Within DFT (r2SCAN), ruthenium diffusion along the Σ5 (310)[001] symmetric tilt grain boundary in fcc rhodium (remark: this method missed its lab check; not relaxed in its magnetic state) is found to have a segregation energy from its most stable site in bulk Rh (negative if bound) of -0.09 eV.